First-principles data

Crystal, System, Method, Remark, Arrhenius activation energy of the reaction from the adsorbed state (250 °C) [eV], Log10 of the prefactor of the reaction from the adsorbed state in s⁻¹ (250 °C), Log10 of the rate constant of the reaction from the adsorbed state in s⁻¹ (250 °C), Log10 of the reverse rate constant in s⁻¹ (250 °C), "Log10 of the forward rate per site in s⁻¹, ignoring the reverse reaction (250 °C)"
clean (111) facet of Cu, "reaction Ir(MeCp)(chd) → Ir(chd)* + MeCp* (Ir(MeCp)(chd) = (1,3-cyclohexadiene)(methylcyclopentadienyl)iridium), 0.88 nm² periodic slab, gas held at 10 Pa", transition-state theory on r²SCAN+rVV10, this method missed its lab check on sticking probabilities, 0.83, 12.7, 4.7, -2.2, -0.4